First-principles data

At the HISS level, Al on Ga's site next to interstitial F in InGaZnO4 (P2/m) (with its cations ordered, net spin 2 μB at charge +1 and 1 μB at charge 0) (remark: the same atoms are lower as another defect; from an extrapolated curve; such values missed their lab check) shows a ΔE_rel at q = +1, initial geometry q = 0 of 1.31 eV and a Huang–Rhys factor S for relaxation in charge state +1 from the geometry of charge state 0 of 41.
According to HSE06, B on C's site next to interstitial H in 4H-SiC (P63mc) (on the quasi-cubic site of C, net spin 1 μB at charge -1 and 0 μB at charge -2) (remark: one charge is never the lowest (negative U); the pair isn't bound at some charges; such values missed their lab check) has a ΔE_rel at q = -1, initial geometry q = -2 of 0.98 eV.
According to HISS, a substitutional Os impurity at the Zn site in wurtzite zinc(II) oxide (net spin 2 μB at charge +2 and 3 μB at charge +1, in a metastable form at charge +2) (remark: a lower electronic state was found; the spin is unsure; from an extrapolated curve; such values missed their lab check) has a ΔE_rel at q = +1, initial geometry q = +2 of 1.40 eV and a Huang–Rhys factor S for relaxation in charge state +1 from the geometry of charge state +2 of 52.
At the r2SCAN level, Ir on Al's site in wurtzite AlN (P63mc) (net spin 3 μB at charge -1 and 2 μB at charge -2) (remark: such values missed their lab check) shows a ΔE_rel at q = -1, initial geometry q = -2 of 0.98 eV, a Huang–Rhys factor S for relaxation in charge state -1 from the geometry of charge state -2 of 56, an accepting-mode phonon energy ħΩ for charge state -1, along the -1/-2 configuration coordinate of 14 meV, a ΔE_rel at q = -2, initial geometry q = -1 of 1.02 eV, a Huang–Rhys factor S for relaxation in charge state -2 from the geometry of charge state -1 of 46 and an accepting-mode phonon energy ħΩ for charge state -2, along the -1/-2 configuration coordinate of 18 meV.
According to HISS, Te on O's site in bixbyite In2O3 (Ia-3) (net spin 0 μB at charge +4 and 1 μB at charge +3) (remark: it has rearranged away from the named sites; one charge is never the lowest (negative U); such values missed their lab check) has a ΔE_rel at q = +4, initial geometry q = +3 of 1.41 eV, a Huang–Rhys factor S for relaxation in charge state +4 from the geometry of charge state +3 of 58, an accepting-mode phonon energy ħΩ for charge state +4, along the +4/+3 configuration coordinate of 22 meV and an accepting-mode phonon energy ħΩ for charge state +3, along the +4/+3 configuration coordinate of 23 meV.
According to r2SCAN, Sc on Hf's site next to a vacancy of O in HfZrO4 (Pc) (on the O site with 2 Hf + 1 Zr neighbours at a mean 2.11 Å, net spin 1 μB at charge -2 and 0 μB at charge -3, in a metastable form at charge -2) (remark: the pair isn't bound at some charges; such values missed their lab check) has a ΔE_rel at q = -2, initial geometry q = -3 of 0.88 eV, a Huang–Rhys factor S for relaxation in charge state -2 from the geometry of charge state -3 of 33, an accepting-mode phonon energy ħΩ for charge state -2, along the -2/-3 configuration coordinate of 20 meV and an accepting-mode phonon energy ħΩ for charge state -3, along the -2/-3 configuration coordinate of 22 meV.
At the HISS level, a substitutional Mn impurity at the Hf site in zircon-type hafnium orthosilicate (net spin 4 μB at charge +1 and 3 μB at charge 0) (remark: the spin is unsure; such values missed their lab check) shows a ΔE_rel at q = +1, initial geometry q = 0 of 1.18 eV, a Huang–Rhys factor S for relaxation in charge state +1 from the geometry of charge state 0 of 30, an accepting-mode phonon energy ħΩ for charge state +1, along the +1/0 configuration coordinate of 33 meV, a ΔE_rel at q = 0, initial geometry q = +1 of 1.51 eV, a Huang–Rhys factor S for relaxation in charge state 0 from the geometry of charge state +1 of 35 and an accepting-mode phonon energy ħΩ for charge state 0, along the +1/0 configuration coordinate of 38 meV.
At the DD-r2SCAN level, a complex of a substitutional Al impurity at the Si site and a substitutional Zr impurity at the Si site in alpha-quartz silicon dioxide (net spin 2 μB at charge +1 and 1 μB at charge 0, in a metastable form at charge +1) (remark: the same atoms are lower as another defect; such values missed their lab check) shows a ΔE_rel at q = +1, initial geometry q = 0 of 1.53 eV, a Huang–Rhys factor S for relaxation in charge state +1 from the geometry of charge state 0 of 46, an accepting-mode phonon energy ħΩ for charge state +1, along the +1/0 configuration coordinate of 28 meV, a ΔE_rel at q = 0, initial geometry q = +1 of 1.60 eV, a Huang–Rhys factor S for relaxation in charge state 0 from the geometry of charge state +1 of 45 and an accepting-mode phonon energy ħΩ for charge state 0, along the +1/0 configuration coordinate of 30 meV.
At the HSE06 level, Ge on C's site next to Mg on C's site in C (Fd-3m) (net spin 1 μB at charge -1 and 0 μB at charge -2) (remark: it has rearranged away from the named sites; the pair isn't bound at some charges; such values missed their lab check) shows a ΔE_rel at q = -1, initial geometry q = -2 of 0.37 eV, a Huang–Rhys factor S for relaxation in charge state -1 from the geometry of charge state -2 of 6.0, an accepting-mode phonon energy ħΩ for charge state -1, along the -1/-2 configuration coordinate of 61 meV, a ΔE_rel at q = -2, initial geometry q = -1 of 0.43 eV, a Huang–Rhys factor S for relaxation in charge state -2 from the geometry of charge state -1 of 6.5 and an accepting-mode phonon energy ħΩ for charge state -2, along the -1/-2 configuration coordinate of 66 meV.
According to HSE06, Hf on Ga's site in zinc-blende GaP (F-43m) (net spin 0 μB at charge +1 and 1 μB at charge 0) (remark: such values missed their lab check) has a ΔE_rel at q = +1, initial geometry q = 0 of 0.09 eV, a Huang–Rhys factor S for relaxation in charge state +1 from the geometry of charge state 0 of 3.7, an accepting-mode phonon energy ħΩ for charge state +1, along the +1/0 configuration coordinate of 21 meV, a ΔE_rel at q = 0, initial geometry q = +1 of 0.09 eV, a Huang–Rhys factor S for relaxation in charge state 0 from the geometry of charge state +1 of 3.6 and an accepting-mode phonon energy ħΩ for charge state 0, along the +1/0 configuration coordinate of 21 meV.
According to r2SCAN, N on O's site in monoclinic ZrO2 (P21/c) (on the O site with 3 Zr neighbours at a mean 2.09 Å, net spin 0 μB at charge +1 and 1 μB at charge 0) (remark: one charge is never the lowest (negative U); a lower electronic state was found; from an extrapolated curve; such values missed their lab check) has a ΔE_rel at q = 0, initial geometry q = +1 of 3.61 eV.
According to DD-r2SCAN, Ca on Ga's site in beta-Ga2O3 (C2/m) (on the Ga site with 6 O neighbours at a mean 2.00 Å, net spin 2 μB at charge +1 and 1 μB at charge 0, in a metastable form at charge 0) (remark: such values missed their lab check) has a ΔE_rel at q = +1, initial geometry q = 0 of 1.20 eV, a Huang–Rhys factor S for relaxation in charge state +1 from the geometry of charge state 0 of 33, an accepting-mode phonon energy ħΩ for charge state +1, along the +1/0 configuration coordinate of 31 meV, a ΔE_rel at q = 0, initial geometry q = +1 of 1.42 eV, a Huang–Rhys factor S for relaxation in charge state 0 from the geometry of charge state +1 of 35 and an accepting-mode phonon energy ħΩ for charge state 0, along the +1/0 configuration coordinate of 36 meV.
At the HISS level, a complex of a substitutional Si impurity at the Al site and interstitial H in α-aluminium oxide (net spin 0 μB at charge 0 and 1 μB at charge -1) (remark: such values missed their lab check) shows a ΔE_rel at q = 0, initial geometry q = -1 of 1.91 eV, a Huang–Rhys factor S for relaxation in charge state 0 from the geometry of charge state -1 of 24, an accepting-mode phonon energy ħΩ for charge state 0, along the 0/-1 configuration coordinate of 74 meV, a ΔE_rel at q = -1, initial geometry q = 0 of 1.99 eV, a Huang–Rhys factor S for relaxation in charge state -1 from the geometry of charge state 0 of 26 and an accepting-mode phonon energy ħΩ for charge state -1, along the 0/-1 configuration coordinate of 73 meV.
According to HSE06, a complex of a substitutional Te impurity at the As site and a vacancy on the Ga sublattice in zincblende gallium(III) arsenide (F-43m, cubic) (net spin 1 μB at charge -1 and 0 μB at charge -2) (remark: from an extrapolated curve; such values missed their lab check) has a ΔE_rel at q = -1, initial geometry q = -2 of 0.14 eV and a Huang–Rhys factor S for relaxation in charge state -1 from the geometry of charge state -2 of 12.
At the DD-r2SCAN level, Al on Ga's site next to Li on Ga's site in wurtzite GaN (P63mc) (net spin 1 μB at charge -1 and 0 μB at charge -2) (remark: such values missed their lab check) shows a ΔE_rel at q = -1, initial geometry q = -2 of 0.67 eV, a Huang–Rhys factor S for relaxation in charge state -1 from the geometry of charge state -2 of 16, an accepting-mode phonon energy ħΩ for charge state -1, along the -1/-2 configuration coordinate of 38 meV, a ΔE_rel at q = -2, initial geometry q = -1 of 0.83 eV, a Huang–Rhys factor S for relaxation in charge state -2 from the geometry of charge state -1 of 17 and an accepting-mode phonon energy ħΩ for charge state -2, along the -1/-2 configuration coordinate of 45 meV.
According to DD-r2SCAN, a Te self-interstitial in zincblende cadmium(II) telluride (net spin 0 μB at charge +2 and 1 μB at charge +1) (remark: the same atoms are lower as another defect; such values missed their lab check) has a ΔE_rel at q = +1, initial geometry q = +2 of 1.02 eV.